Calculations on 1H-MoS2 monolayer, free-standing, with one top-side S point vacancy and one K atom with rev-vdW-DF2 on r²SCAN+rVV10 geometries (remark: not checked against measurements) yield a barrier to pass through the sheet from where it lands (from above) of 9.65 eV and a barrier to pass through the sheet from where it lands (from below) of 9.32 eV. Calculations on one Zn atom on free-standing monolayer 1H-WS2 with O in place of one S of the upper face with r²SCAN+rVV10 (remark: not checked against measurements) yield a barrier to pass through the sheet from where it lands (from above) of 6.18 eV and a barrier to pass through the sheet from where it lands (from below) of 6.03 eV. With r²SCAN+rVV10, we obtain for single Cr atom on free-standing monolayer 1H-WSe2 with a single W vacancy (remark: not checked against measurements; the atom falls into the opening, which then holds it; a hop in from further out wasn't calculated; leaving the opening costs more) a barrier to pass through the sheet from where it lands (from above) of 0.00 eV and a barrier to pass through the sheet from where it lands (from below) of 0.00 eV. With HSE06+rVV10 on r²SCAN+rVV10 geometries, we obtain for one Sr atom on free-standing monolayer 1H-MoS2 with a vacancy of one Mo and three of its S neighbours (cut from the upper face) (remark: not checked against measurements; leaving the opening costs more) a barrier to pass through the sheet from where it lands (from above) of 1.72 eV and a barrier to pass through the sheet from where it lands (from below) of 1.89 eV. With HSE06+rVV10 on r²SCAN+rVV10 geometries, we obtain for a single Ni adatom on free-standing pristine graphene under 4% biaxial tensile strain (remark: not checked against measurements) a barrier to pass through the sheet from where it lands of 5.00 eV. Calculations on one Zr atom on unsupported monolayer 1H-MoS2 with a 21.8° tilt boundary of pentagon-heptagon pairs, S-S bonded with r²SCAN+rVV10 (remark: not checked against measurements; a trap on the path costs more to leave; leaving the opening costs more) yield a barrier to pass through the sheet from where it lands of 0.06 eV. With RPBE on r²SCAN+rVV10 geometries, we obtain for one Y atom on free-standing monolayer 1T-PtSe2 with one Se vacancy in the upper face (remark: not checked against measurements; from below, a trap on the path costs more to leave; leaving the opening costs more) a barrier to pass through the sheet from where it lands (from above) of 1.46 eV and a barrier to pass through the sheet from where it lands (from below) of 0.29 eV. With rev-vdW-DF2 on r²SCAN+rVV10 geometries, we obtain for one W atom on suspended single-layer 1H-MoTe2 with two vertically aligned Te vacancies, one per face (remark: not checked against measurements; the top is a crossing of two electronic states; leaving the opening costs more) a barrier to pass through the sheet from where it lands of 0.94 eV. Calculations on Ni single atom on a free-standing 1H-MoTe2 monolayer with a single O-for-Te substitution in the top Te layer with HSE06+rVV10 on r²SCAN+rVV10 geometries (remark: not checked against measurements) yield a barrier to pass through the sheet from where it lands (from above) of 0.59 eV and a barrier to pass through the sheet from where it lands (from below) of 0.73 eV. With rev-vdW-DF2 on r²SCAN+rVV10 geometries, we obtain for one Ga atom on free-standing monolayer h-BN with a 21.8° tilt boundary of pentagons and heptagons, with B-B bonds (remark: not checked against measurements) a barrier to pass through the sheet from where it lands (from above) of 4.77 eV and a barrier to pass through the sheet from where it lands (from below) of 4.51 eV. With rev-vdW-DF2 on r²SCAN+rVV10 geometries, we obtain for one Al atom on free-standing pristine monolayer h-BN, at 6% biaxial tension (remark: not checked against measurements) a barrier to pass through the sheet from where it lands of 2.84 eV. With r²SCAN+rVV10, we obtain for one Pt atom on unsupported perfect graphene (remark: not checked against measurements) a barrier to pass through the sheet from where it lands of 9.12 eV.